Calculated properties

Compound & Space group & Theory & Cell volume per atom [Å³/atom] \\
\hline
trigonal KAgI$_{2}$ & P$\bar{3}$m1 & DFT (PBEsol) & 33.7 \\
Fe2AuGa & Fm-3m & SevenNet-l3i5 (machine-learned potential) & 14.3 \\